DFT results

Formula; Symmetry; Method; Remark; S_undoped(300 K) with DOS scattering [μV K⁻¹]; S_undoped(600 K) with DOS scattering [μV K⁻¹]; S_undoped(900 K) with DOS scattering [μV K⁻¹]
NiEr2As2; No. 194; r2SCAN with spin–orbit coupling; The undoped crystal's own electrons and holes change the coefficient by 10 μV/K or more up to 10²¹ per cm³ at 300 K, up to 10²¹ at 600 K and up to 10²¹ at 900 K, and the second set's often at heavier doping and lower temperature too. Those values, of which some even have their sign reversed, hang on the overlap, and on giving electrons and holes the same relaxation time. r2SCAN can close a real gap. In the DFT code and without spin-orbit coupling, HSE06 gives these bands no gap; 13; 14; 13